crystal  symmetry  functional  result
Ba3AgFe2O9  P-3m1  r2SCAN+U  Fermi-level density of states 0.18 per eV per atom
Fe5Ni6Ir  Immm  r2SCAN  mean atomic volume 11 Å³ per atom
Sc4HfRu  P4/mmm  r2SCAN  plasma frequency ωp 2.69 eV; √⟨v_F²⟩ 2.59 ×10⁵ m/s; ρλ 19.1 ×10⁻¹⁶ Ω m²; lowest plasma frequency ωp 1.77 eV; highest plasma frequency ωp in any direction 3.04 eV; ρ0λ along the best axis 15.2 ×10⁻¹⁶ Ω m²
YSc5Mg6  Immm  r2SCAN  resistivity × MFP, worst axis 13.5 ×10⁻¹⁶ Ω m²
Na3Ga(HPO4)(PO4)(OH)  C2/m  r2SCAN  energy above the convex hull 0.0 meV atom⁻¹; E_coh 4.70 eV per atom; calculated density 3.00 g/cm3
La3Al4Si2  C2/m  r2SCAN  hyperbolic bandwidth 0.00 eV; ⟨ε2^inter⟩ (800–2500 nm) 25
K4BaV2S8  Ibam  r2SCAN+rVV10  energy above the convex hull 0.0 meV atom⁻¹; E_coh 4.20 eV per atom; calculated density 2.70 g/cm3
AgBiZrS4  Imma  r2SCAN  c-axis hole mass mh,c 0.38 mₑ; mh* along a 0.72 mₑ; hole effective mass along the b axis 0.81 mₑ
Cs2KCo(CN)6  P21/c  r2SCAN  mean atomic volume 21 Å³ per atom
Ni5ZnB2  Immm  r2SCAN  rigidity modulus 78.9 GPa; Young modulus 209 GPa; Poisson ratio (ν) 0.33; calculated density 7.94 g/cm3; bulk modulus 197 GPa; universal anisotropy index (5G_V/GR + KV/KR − 6) 1.3
RuSbTe  P21  r2SCAN  Te 5s orbital occupancy per atom 1.7; occupied Te 5s band center relative to the valence band maximum -11.75 eV; Te 5p orbital occupancy per atom 4.0; occupied Te 5p band center relative to the valence band maximum -3.58 eV
Ti3Ir  Immm  r2SCAN  Ti 3d orbital occupancy per atom 2.9; Ti 3d-band center vs. EF (occupied states) -1.65 eV; Ir 5d orbital occupancy per atom 7.9; Ir 5d-band center vs. EF (occupied states) -3.67 eV
Zr3Pt2AuAl3  P-62m  r2SCAN  DOS at EF with SOC 0.45 per eV per atom
NaScPuBr6  P-31c  r2SCAN+U  magnetic moment on the scandium atom 0.26 μB; magnetic moment on the plutonium atom 5.30 μB
Rb2TlNi3F12  R-3m  r2SCAN+U  mean atomic volume 15 Å³ per atom
Ca2NiCu3Ga4  P-4m2  r2SCAN  lightness (L*) 86; colour parameter a* 1; CIE 1976 b* coordinate 3; CIELAB chroma C* 3